Simulation summary

* Mg2NiAl3 (No. 194), point defect V_Mg×, vs. pure elements, 36 atoms/cell: PBEsol formation energy 1.42 eV
* AuSbTe2 (No. 65), point defect Au_i×, vs. pure elements, 32 atoms/cell: HSE06 (remark: doubtful: it includes the strain energy of another functional's geometry) formation energy 1.11 eV
* InGa6AlN8 (No. 156), point defect V_N× (site 7 of 8), vs. pure elements, 48 atoms/cell: r2SCAN formation energy 4.13 eV
* BaYZn2Ge2 (No. 194), point defect H_i×, vs. pure elements, 36 atoms/cell: r2SCAN+SOC (remark: doubtful: it includes the strain energy of another functional's geometry) formation energy -0.75 eV